DFT results

crystal & space group & case & method & remark & result \\
\hline
elementary step AlI$_3$* → AlI$_2$* + I* on IrAl(110) (Al/Ir termination, Cl precoverage 7.8 nm⁻²) & - & 1.02 nm² surface supercell & RPBE//rev-vdW-DF2 & the layer rearranges into a higher form than its reference, and a lower one may exist; the barrier may be too high, as the path starts above the reactants' lowest state; the saddle is mainly another motion than the bond's breaking; the reactant is unbound in this method, so this means little & E$_{TS}$ − E$_{IS}$, with the adsorbed reactant as initial state 0.56 eV \\
previously adsorbate-free (110) face of rutile-structure SnO$_2$ in which 2 bromine atoms take the place of each of 7.0 oxygen atoms per nm² & - & reaction O(surface) + Br2(g) → 2 Br(surface) + 1/2 O2(g), surface unit cell of 1.29 nm² & rev-vdW-DF2//r²SCAN+rVV10 & not checked against measurements; a rebuilt layer, which a real surface needn't reach; sensitive to the slab's thickness & ΔE$_r$ averaged over coverage from 0 to this value 0.73 eV \\
amorphous InGaO_x (In/Ga = 1/5) & - & In atom (neighbours O at 2.10, 2.15, 2.18, 2.18, 2.21 and 2.42 Å; nearest metal Ga at 2.98 Å; 3.75 Å from the defect) at an O vacancy holding one H (charge 0; as H on metal; the missing O was bonded to 3 Ga; nearest metals Ga at 2.1 Å, Ga at 2.3 Å, Ga at 2.5 Å, Ga at 3.2 Å and In at 3.4 Å) & HSE06 on r²SCAN geometries & not checked against measurements; a learned potential made the glass; this method's Ga and In couplings were 30 to 70% too small in two measured radicals; the isotropic part lacks core polarization; this form is never the stable one in HSE06 & A$_{iso}$(¹¹⁵In) 63.9 MHz; smallest-magnitude eigenvalue of the In-115 hyperfine matrix 63.0 MHz; ¹¹⁵In A-tensor principal value (middle by absolute value) 63.4 MHz; ¹¹⁵In hyperfine interaction along the principal axis of strongest coupling 65.4 MHz \\
Al on Hf's site in a stack of amorphous HfO2 between TiN(001) electrodes & - & 3.2 Å from the electrode's outer plane at interface 1, in the amorphous HfO2, at a site bonded to 1 N + 5 O, 8.6×10¹³ per cm² & LAK & one site in one model; the defect moves or rebonds away from this site & defect-to-electrode electron transfer (Bader charge analysis) -0.50; Q$_{Bader}$(Al) 2.59 e \\
amorphous InGaZnO4 of low density (4.75 g/cm³) & - & O atom (neighbours Ga at 1.87 Å (which has 4 O), In at 2.06 Å (3 O), In at 2.18 Å (5 O); 3.45 Å from the defect) at an O vacancy holding one H (charge 0; as H on metal; the missing O was bonded to 2 In and 1 Zn; nearest metals In at 1.6 Å, Zn at 2.4 Å, In at 2.4 Å, Ga at 3.0 Å and In at 3.7 Å) & LAK on r²SCAN geometries & not checked against measurements; a learned potential made the glass; it may ionize in a larger cell; this form is never the stable one in HSE06 & ¹⁷O isotropic hfcc -49.8 MHz; ¹⁷O hyperfine principal value (smallest in magnitude) -41.3 MHz; intermediate-magnitude principal value of the ¹⁷O hyperfine tensor -41.6 MHz; principal ¹⁷O HFCC (largest in magnitude) -66.3 MHz \\
amorphous GaZnO_x (Ga/Zn = 2/1) & - & Zn atom (bonded to 4 O; 2.31 Å from the defect) at interstitial H (charge -1; as a hydroxyl; nearest metals Zn at 2.3 Å, Ga at 2.4 Å, Zn at 2.9 Å, Ga at 2.9 Å and Ga at 3.1 Å) & DFT-r2SCAN & such values missed their lab check; a learned potential made the glass; metals trap two of the electrons; includes a lasting rearrangement of the glass & QCC C_Q for Zn-67 -8.6 MHz; EFG asymmetry parameter η 0.79 \\
4H-SiC & P63mc & S on C's site next to a vacancy of Si, 4H polytype, charge -2, Cs symmetry & DFT-r2SCAN & - & ⟨d(S–Si)⟩ over 3 Si neighbors of the defect S 2.175 Å; net spin magnetic moment 0 μB \\
diamond cubic Si & Fd-3m & Pt on Si's site next to interstitial Li, charge 0, Cs but nearly C3v symmetry, local vibrational mode: the only one & DFT-r2SCAN & the ground state's spin is unsure; may depend on the cell's size and k-points & fraction of the mode's kinetic energy on a Si atom 2.44 Å from the defect's Li atom (larger fraction of 2 such atoms) 0.25; mode kinetic energy fraction on the defect Li 0.17; lesser of the fractional contributions to the mode kinetic energy from the 2 Si neighbours 2.44 Å away from the Li of the defect 0.15; kinetic energy fraction of the mode localized on a Si atom near the defect 0.10; kinetic energy distribution (KED) fraction for one silicon atom 2.70 Å from the defect's lithium 0.02 \\
migration of bismuth in the plane of the coincidence interface between Cu(111) and the Ti-terminated (111) face of TiN & - & 4:3 coincidence cell, rotation angle 30°, TiN strained by -2.4% and -2.4% & DFT-r2SCAN & this method missed its lab check; an idealized interface & segregation energy from the Cu lattice interior, most stable bulk site as reference (negative = stable segregation) -0.40 eV \\
amorphous InZnO_x (In/Zn = 1/2) & - & O atom (of a hydroxyl; neighbours Zn at 1.88 Å (which has 4 O), In at 2.13 Å (5 O); H at 1.016 Å; 1.02 Å from the defect) at interstitial H (charge +1; as a hydroxyl; nearest metals Zn at 2.3 Å, In at 2.7 Å, Zn at 2.8 Å, In at 2.9 Å and Zn at 3.0 Å), broadening = 1 eV, energy calibrated to expt. ZnO peak & r²SCAN with a full core hole & such values missed their lab check; a learned potential made the glass; includes a lasting rearrangement of the glass & oxygen K-edge photoabsorption onset (defined by σ reaching 0.25 Mb) 532.73 eV; E$_{centroid}$ (O K-edge XAS, 528–548 eV) 539.72 eV; O K-edge XAS peak position (1st of 3 peaks) 534.3 eV; position of the 2nd of 3 oxygen K-edge absorption peaks 539.1 eV; energy of the 3rd of 3 absorption maxima at the oxygen K edge 544.9 eV \\
substitutional Al on the Si site near the interface of SiO$_2$ on the polar faces of Al$_{0.25}$Ga$_{0.75}$N & - & 1.7 Å into amorphous SiO$_2$ from interface 1 (metal-polar Al$_{0.25}$Ga$_{0.75}$N(0001)/SiO$_2$), site bonded to 4 O & DFT-HSE06 & one site in one model; involves a charge at which the stack's own anions bond to each other; this method missed its lab check; includes rebonding & position of the vertical +1 → 0 level above the top of the valence band of Al$_{0.25}$Ga$_{0.75}$N 3.98 eV; E$_{rel}$ (q: +1 → 0, after the vertical transition) 3.34 eV; mass-weighted displacement ΔQ between charge states +1 and 0 4.3 amu^½ Å \\
oxidative attack of H$_2$O$_2$ on the Ge–Si bond of the GeH$_2$(SiH$_3$)–SiH$_3$ cluster model of SiGe in water & - & 1 explicit waters beyond the reactants, c(etchant) = 1 mol/L, multistep oxidation & LC-ωPBE-D3(BJ)/SMD//B3LYP-D4 & this method missed its lab check & G$_{rel}$ of the reactant complex (RC) at 25 °C, with the infinitely separated reactants set to zero 26.5 kJ/mol; ΔG of TS1 for Si-O bond formation at 25 °C with respect to the separate reactants 148.7 kJ/mol; Gibbs energy change on forming the intermediate (bond not yet broken) from the isolated reactants at 25 °C 143.3 kJ/mol; Gibbs energy of the second transition state relative to the separated reactants (Ge-O forms, Ge-Si breaks and O-O breaks, 25 °C) 151.7 kJ/mol; ΔG$_{PC}$ relative to isolated reactants (T = 25 °C) -392.8 kJ/mol \\